Simulation summary

At the PBE level, In4S3Se3 [R32] (-3.6% biaxial strain in the (10-10) plane) shows an energy relative to the unstrained cell of 16.20 meV/atom and a mean in-plane stress, positive in tension of -2.801 GPa.

At the HSE03 level, monoclinic In2Cu3ScO6 [C2/m] shows a calculated band gap of 2.18 eV.

At the SCAN level, cubic SnAu2Ag [F-43m] shows a density of states within about 0.2 eV of the Fermi level of 0.263 states/eV per atom and a mean Fermi velocity of 9.742 10⁵ m/s.

According to RPBE, cubic NiAl3N [Pm-3m] (remark: without LO-TO splitting) has a highest zone-center phonon of 595 cm⁻¹.